With PBEsol, we obtain for La2AgF8 (space group C2/m, #12) a formation enthalpy of -3.23 eV/atom. With GAM, we obtain for PtNi (space group R-3m, #166) a cell volume per atom of 13.8 A^3/atom. Calculations on Sc2MnRu2Sn (space group C2/m, #12) with r2SCAN+rVV10 yield a net magnetic moment μ of 0.50 μB per atom. Calculations on AgCuCdSiTe4 (space group I-4) (-1% biaxial strain in the (110) plane) with r2SCAN+SOC yield a cell volume per atom of 29.4 A^3/atom. Calculations on Zn2Ge2PAs3 (space group C2, #5) with PBEsol yield a m_h* (harmonic average over directions) of 0.085 mₑ, a Voigt–Reuss–Hill shear modulus of 42.73 GPa, a Hill Young's modulus E_H of 107.0 GPa, a frequency of the highest optical mode at Γ in the computed cell of 353.9 cm⁻¹, an isotropic Poisson ratio (VRH) of 0.252 and a longitudinal wave velocity of the polycrystalline aggregate of 5.028 km s⁻¹. Calculations on TlZnRhI6 (space group P312, #149) with PBEsol yield a bulk modulus of 19 GPa. With DSH+SOC, we obtain for Lu2S2BrI (space group Pmm2) a computed E_gap of 4.35 eV. With GAM, we obtain for Mg2HgBN3 (space group P63/mmc) a cell volume per atom of 14.9 A^3/atom.